First-principles data

Cl2 Cs2 F4 Ti1 (C2/m, #12), (010)-oriented surface, 13.7 Å film
functional: DFT-PBEsol
surface energy: 0.1 J/m2

FeGeO₃ clinopyroxene, (001)-oriented surface, 5.0 Å film
functional: DFT (r2SCAN)
surface energy: 0.9 J/m2

Ga2 In1 P2 Sb1 (Imm2, #44), (010)-oriented surface, 8.2 Å film
functional: HSEsol
remark: doubtful: it includes the strain energy of another functional's geometry
surface energy: 0.7 J/m2

ZrNb2N (P4/nmm), (100) surface, 9.8 Å film
functional: r²SCAN+SOC
remark: doubtful: it includes the strain energy of another functional's geometry
surface energy: 2.4 J/m2

Cs1 F4 Sb1 (C2, #5), (100)-oriented surface, 15.1 Å film
functional: mBEEF
remark: doubtful: it includes the strain energy of another functional's geometry
surface energy: 0.1 J/m2

La2AsSb (P63/mmc), (11-20) surface, 6.6 Å film
functional: DFT-PBEsol
surface energy: 1.0 J/m2

Bi1 C2 In1 Nb4 (P-6m2, #187), (11-20)-oriented surface, 8.1 Å film
functional: MACE-MPA-0 (machine-learned potential)
surface energy: 1.6 J/m2

InSn2Te4 (I-42d), (110) surface, 3.7 Å film
functional: DFT (r2SCAN)
surface energy: 0.3 J/m2

Co1 W1 (R-3m, #166), (10-10)-oriented surface, 4.6 Å film
functional: DFT (r2SCAN)
surface energy: 2.8 J/m2

Al1 B1 N2 (Pc, #7), (010)-oriented surface, 5.6 Å film
functional: DFT (r2SCAN)
surface energy: 2.4 J/m2

Pb1 Yb1 Zn1 (P6₃mc, #186), (10-10)-oriented surface, 8.1 Å film
functional: GAM
remark: doubtful: it includes the strain energy of another functional's geometry
surface energy: 0.6 J/m2

La1 Se1 Te1 Tl1 (R3m, #160), (11-20)-oriented surface, 11.2 Å film
functional: PET-MAD-S 1.6 (machine-learned potential)
surface energy: 0.6 J/m2

Cu2 Mg1 Se3 Si1 Te1 (Cm, #8), (010)-oriented surface, 4.1 Å film
functional: r²SCAN+SOC
surface energy: 0.4 J/m2

SrPdAuAs2 (P4/nmm), (100) surface, 4.5 Å film
functional: vdW-DF3-opt1
remark: doubtful: it includes the strain energy of another functional's geometry
surface energy: 0.8 J/m2

Ba1 La2 O6 Sn1 (P2₁/c, #14), (001)-oriented surface, 4.4 Å film
functional: hybrid DFT (HSE06)
surface energy: 1.3 J/m2

Cs2VF4 (I4/mmm), (100) surface, 6.3 Å film
functional: DFT (r2SCAN)
remark: not the ground state
surface energy: 0.4 J/m2

Ag1 Al1 Hf1 Pd1 (F-43m, #216), (110)-oriented surface, 11.4 Å film
functional: hybrid DFT (HSE06)
remark: doubtful: it includes the strain energy of another functional's geometry
surface energy: 1.4 J/m2

Pd2 Si2 Sr1 (I4/mmm, #139), (100)-oriented surface, 4.3 Å film
functional: hybrid DFT (HSE06)
remark: doubtful: it includes the strain energy of another functional's geometry
surface energy: 1.0 J/m2

Cr1 V3 W1 (C2/m, #12), (001)-oriented surface, 11.7 Å film
functional: DFT-PBEsol
surface energy: 3.2 J/m2

Cl3 Cr1 Rb1 (C2/c, #15), (100)-oriented surface, 12.0 Å film
functional: DFT (r2SCAN)
remark: not the ground state
surface energy: 0.1 J/m2

O1 Sb2 Sr4 (I4mm, #107), (100)-oriented surface, 9.9 Å film
functional: AM05
remark: doubtful: it includes the strain energy of another functional's geometry
surface energy: 0.7 J/m2

As1 Co1 Ni1 (F-43m, #216), (110)-oriented surface, 5.7 Å film
functional: DFT-PBEsol
surface energy: 1.6 J/m2

K2 Ni1 O2 (I4/mmm, #139), (110)-oriented surface, 11.1 Å film
functional: HISS
remark: doubtful: it includes the strain energy of another functional's geometry
surface energy: 0.2 J/m2

Sn2 Tm1 Zn1 (P4/nmm, #129), (100)-oriented surface, 4.4 Å film
functional: PET-OMat-S (machine-learned potential)
surface energy: 0.8 J/m2